Computed values

Calculations on the (11-20) surface of KLaS2 [R-3m] (12.7 Å film) with DFT (r2SCAN) yield an electron affinity of 1.85 eV. With WC, we obtain for a FeNi2(110) slab [I4/mmm] (3.5 Å thick) (remark: doubtful: it includes the strain energy of another functional's geometry) a γ_surf of 2.88 J/m^2. Calculations on a substitutional Ag impurity at the W site (Ag_W) in β-tungsten monoboride [Cmcm] (on 1 of 14 sublattice sites) with DFT (r2SCAN) yield a density of states N(E) averaged over approximately EF ± 0.4 eV of 0.346 states/eV per atom. Calculations on Mg5ZnGa6 [Immm] with DFT (PBEsol) yield a lowest ω_opt(Γ) (< 0 if imaginary) of 45.92 1/cm. With vdW-DF-cx, we obtain for a substitutional Ga impurity at the Sb site (Ga_Sb) (site 2 of 3) in δ-Sb2Te (on 1 of 24 sublattice sites) a density of states N(E) averaged over approximately EF ± 0.4 eV of 0.223 states/eV per atom. Calculations on Ti substituting for Mn in MnB [I41/amd] (1 in 16) with r2SCAN+rVV10 yield a density of states N(E) averaged over approximately EF ± 0.4 eV of 0.374 states/eV per atom, a spin polarisation near the Fermi level of 8.48 %, a total spin magnetic moment of the cell of 31.36 μB and a maximum spin magnetic moment on a single atom of 2.359 μB. Calculations on a substitutional Sb impurity at the Te site (Sb_Te) in CsAcTe2 [R-3m] (25% Sb substitution) with DFT (PBEsol) (remark: doubtful: the moment doesn't fit the electron count, so bands are partly filled on this k-mesh) yield a total spin magnetic moment of the cell of 0.556 μB and a maximum spin magnetic moment on a single atom of 0.330 μB. Calculations on a Pd2Au3CuSn6(110) slab [C2/m] (12.3 Å thick) with r2SCAN+SOC (remark: doubtful: it includes the strain energy of another functional's geometry) yield a γ_surf of 0.88 J/m^2. With DFT (PBEsol), we obtain for a substitutional Pb impurity at the Ti site (Pb_Ti) in Ti2AlN [P6_3/mmc] (6.25% Pb substitution) a density of states N(E) averaged over approximately EF ± 0.4 eV of 0.438 states/eV per atom. With DFT (PBEsol), we obtain for In3Te [P4/mmm] a mean magnitude of the group velocity on the Fermi surface of 8.862 10⁵ m/s. Calculations on a Pt3In8Ga(111) slab [Pm-3m] (3.7 Å thick) with r2SCAN+SOC yield a vacuum work function of 4.15 eV. With PET-OMAD-S (machine-learned potential), we obtain for In3AlSbAs3 [Amm2] a mean atomic volume of 28.4 Å3/atom. Calculations on a substitutional vanadium impurity at the Ga site in hexagonal InGaO3 (on 1 of 6 sublattice sites) with DFT (r2SCAN) yield a calculated largest spacing between adjacent energy levels near the Fermi level of 2.358 eV and a calculated energy gap between occupied and unoccupied states of 0.000 eV. In the lab, undoped InGaO3 (β-Ga2O3 type, C2/m) shows a band gap of 3.3 eV (approximate). Calculations on an Ir5Rh(110) slab [Amm2] (5.8 Å thick) with hybrid DFT (HSE06) yield a density of states N(E) averaged over approximately EF ± 0.2 eV of 0.654 states/eV per atom. With hybrid DFT (HSE06), we obtain for a neutral La vacancy (V_La) (14-fold site) in La3Rh2 [R-3] (supercell size: 30 atoms, chemical potential limit: Rh-rich) (remark: doubtful: it includes the strain energy of another functional's geometry) a formation enthalpy of -0.57 eV. Calculations on Hf4TiVN4 [Cm] with optB88-vdW yield a density of states N(E) averaged over approximately EF ± 0.4 eV of 0.456 states/eV per atom.